Simulation summary

ωB97M-V//r2SCAN+rVV10 run on beta-ZrF4 (100), reaction Zr(OiPr)* + F* + iPrOH(g) → Zr(OiPr)2* + HF(g) at a top Zr atom (originally bonded to 6 F), cell area 1.54 nm² (remark: not checked against measurements; a state may be metastable) finished: reaction energy of the ligand's uptake = 0.13 eV
r2SCAN-D4//ωB97X-D3(BJ) run on gas-phase dissociative electron attachment e⁻ + Ta(NtBu)(NMe2) → Ta(NMe2) + NtBu⁻ (remark: not checked against measurements) finished: thermochemical reaction threshold ΔE(0 K) = 5.48 eV
HSE06 run on 2H-WS2, Zn substitutional on W (ZnW) finished: nearest-neighbour Zn–S distance, charge state 0 = 2.47 Å, off-center displacement of Zn (charge state 0) = 0.12 Å, nearest-neighbour Zn–S distance, charge state -1 = 2.46 Å, off-center displacement of Zn (charge state -1) = 0.07 Å
r²SCAN run on amorphous In-Ga-Zn-O (In:Ga:Zn = 1:4:1), O atom (bonded to 2 In and 2 Ga; to 1 In and 2 Ga without the defect; 2.21 Å from the defect) at an O vacancy (charge 0; the missing O was bonded to 1 In and 2 Ga; nearest metals Ga at 1.3 Å, Ga at 1.6 Å, In at 2.2 Å, In at 3.4 Å and Ga at 3.4 Å) (remark: not checked against measurements; a learned potential made the glass; with the core hole its sign may differ) finished: initial-state chemical shift of the O 1s binding energy from its mean in the defect-free film = 0.30 eV, initial-state O 1s core-level shift (CLS) from the same atom's binding energy in the pristine structure = 0.26 eV
r²SCAN run on amorphous InGaZnO4 of low density (5.53 g/cm³), Zn atom (bonded to 4 O; to 5 O without the defect; 3.41 Å from the defect) at interstitial H (charge -1; as a hydroxyl; nearest metals Zn at 2.4 Å, Ga at 2.4 Å, Ga at 2.5 Å, Ga at 2.6 Å and In at 2.7 Å) (remark: such values missed their lab check; a learned potential made the glass; metals trap two of the electrons, and in HSE06 such forms are almost never as stable as charge +1; includes a lasting rearrangement of the glass) finished: C_Q (e²qQ/h) of ⁶⁷Zn = -18.5 MHz, electric field gradient asymmetry parameter = 0.66
DD-PBE0 on HSE06 geometries run on monoclinic ZrO2 (P2_1/c, no. 14), As substitutional on O (AsO), charge +2, spin 1/2, on the O site with 3 Zr at a mean 2.09 Å, about C1 symmetry, nucleus: Zr with 6 O at 2.05 to 2.21 Å and 1 As at 2.58 Å, 2.58 Å from the atom with the most spin (remark: this charge is never the stable one; the isotropic part lacks core polarization) finished: ⁹¹Zr anisotropic hyperfine coupling constant b (A∥ = a + 2b) = -5.62 MHz
RPBE//rev-vdW-DF2 run on surface reaction CCN* → C2* + N* on the Si-terminated MnP-type RhSi(011) surface (axes b < a < c) (remark: not checked against measurements) finished: surface reaction energy ΔE, each adsorbate in its own cell = 1.29 eV
PBE0-D3(BJ)//ωB97X-D3(BJ) run on gaseous CH2FI, name: fluoroiodomethane finished: VIE = 9.75 eV, adiabatic IP = 9.63 eV
transition-state theory on rev-vdW-DF2//r2SCAN+rVV10 run on amorphous SiO2 with 4.1 OH per nm², HCOOH adsorbed, 1.45 nm² cell, gas at 10 Pa (remark: not checked against measurements; one patch of a glass that a learned potential made; the slab has a lower form) finished: log10 θ_mol,eq (fractional, non-reactive) at 250 °C = -5.7
optB88-vdW//rev-vdW-DF2 run on surface reaction RuF5* + AlCl2* ⟶ RuF4* + AlCl2F* on the Al-terminated RuAl(100) slab (remark: the same calculation in rev-vdW-DF2 missed its lab check) finished: activation barrier with respect to the separately adsorbed reactants = 0.61 eV
DLPNO-CCSD(T)/CBS//B3LYP-D4 plus ωB97M-V/SMD solvation run on cleavage of the Si-O bond in the hydrogen silsesquioxane model cluster SiH3-OSiH3 by aqueous HF, 3 additional explicit water molecules, 1 M etchant, associative mechanism (remark: this method missed its lab check; in ωB97M-V/SMD it lies below a neighboring minimum, so is no barrier from that side) finished: G_rel of the 1st TS (Si–F formation with 2-fold H transfer, 25 °C, separated reactants as reference) = 63.1 kJ/mol, Gibbs energy ΔG at 25 °C of transition state 2 (2 hydrogen transfers) referenced to infinitely separated reactants = 60.6 kJ/mol
r²SCAN run on Al-terminated theta-CuAl2(110) joined to Al2-terminated theta-CuAl2(110) through 8.2 × 10¹⁴ atoms cm⁻² of silicon, bottom layer named first, in-plane close-packed directions parallel (remark: an idealized interface) finished: electrons lost per unit area by the Si (Bader analysis, negative if gained) = -11.3 e/nm²
RPBE//rev-vdW-DF2 run on conversion of adsorbed CH3C(C)C(CH)CH2 and adsorbed oxygen into adsorbed CH3C(C)C(C)CH2 and adsorbed OH on Ru(10-15) (remark: not checked against measurements) finished: surface reaction energy ΔE, each adsorbate in its own cell = -0.50 eV
ωB97M-V/SMD//B3LYP-D4 with no outer waters run on ligand substitution reaction [Mo(H2O)6]³⁺ + NH2OH → [Mo(NH2OH)(H2O)5]³⁺ + H2O in water, ligand, in any protonation state: hydroxylamine (remark: this method missed its lab check; the method's mean absolute error on like measurements is 8.1 log units) finished: lg K for complex formation at 25 °C = 6.1, ΔrG° at 25 °C = -34.9 kJ/mol
HISS run on O vacancy next to 2 substitutional N on 2 neighboring O sites, near the interface of amorphous HfO2 on amorphous InGaZn4O7, z = 0.2 Å into amorphous HfO2, with z = 0 at interface 1 (remark: one site in one model; the defect moves or rebonds away from this site; a lower structure may be missing; not checked against measurements) finished: reaction energy of passivation referenced to N2 and O2 molecules (exothermic < 0), Fermi level at amorphous InGaZn4O7 mid-gap = 5.56 eV
transition-state theory on HSE06-D3(BJ)//r2SCAN+rVV10 run on a-HfO2 with an OH site density of 6.7 sites/nm², reaction O-[C4H12NSi]* + HfCp(NMe2)3 → O-Hf(C5H5)(NMe2)2* + [C4H12NSi]NMe2 (HfCp(NMe2)3 = (cyclopentadienyl)tris(dimethylamido)hafnium) at a full inhibitor layer of bis(dimethylamino)dimethylsilane (bound by SiMe2(NMe2)2 + H* → SiC4H12N* + C2H7N; 1.7 per nm²), less one molecule per cell,, lateral cell area 1.19 nm², under 10 Pa of gas (remark: not checked against measurements; from a constrained structure, not a true saddle; one patch of a glass that a learned potential made; with estimated vibrations) finished: log10 of the net rate per site in s⁻¹ at 150 °C, ignoring competing reactions = -18.5, log10 of the net rate per site in s⁻¹ at 250 °C, ignoring competing reactions = -13.6, log10 of the net rate per site in s⁻¹ at 350 °C, ignoring competing reactions = -12.2